In-Ga-Zn oxide (amorphous, 5:1:6 metal atomic ratio), Zn atom (bonded to 4 O at 1.91 to 2.14 Å), defect-free, quenched sample 4 by HSE06 on r2SCAN geometries (remark: such values missed their lab check; a learned potential made the glass) => quadrupole coupling C_Q of ⁶⁷Zn 28.4 MHz
CuAl (C2/m), randomly placed Al atoms on Cu sites, 3.0 per 100 lattice sites, or 6% of the Cu sites by r2SCAN on PBEsol geometries => density of states at the Fermi level 0.22 states/(eV atom)
ligand redistribution ScBr3(g) + Al(CH3)3(g) → Sc(CH3)Br2(g) + Al(CH3)2Br(g) by collision-limit rate theory on ωB97M-V//ωB97X-D3(BJ) (remark: not checked against measurements; no saddle was found, and the real rate may be far lower; the pair may be trapped as a complex) => log10 of an upper bound on the rate constant in cm³ molecule⁻¹ s⁻¹ (100 °C, high-pressure limit) -13.9, log10 of an upper bound on the rate constant in cm³ molecule⁻¹ s⁻¹ (200 °C, high-pressure limit) -12.6, log10 of an upper bound on the rate constant in cm³ molecule⁻¹ s⁻¹ (300 °C, high-pressure limit) -11.7, log10 of an upper bound on the rate constant in cm³ molecule⁻¹ s⁻¹ (400 °C, high-pressure limit) -11.1
perovskite compound SrTiO3, (001) film at -0.5% biaxial strain, space group Cm, pseudocubic axes a ≤ b, single domain at 0 K and fixed strain by DFT-PBEsol (remark: the same calculation in r2SCAN+rVV10 missed its lab check; functionals disagree over twofold along one direction; functionals disagree on whether it's polar; the cell is polar, so this may be a frozen ferroelectric's response; its symmetry isn't settled; omits the quantum motion that keeps real SrTiO3 non-polar) => lower bound on the mean static permittivity 1300, static permittivity normal to the film 169, static permittivity along a 620, lower bound on the static permittivity along b 3200, static permittivity along c 169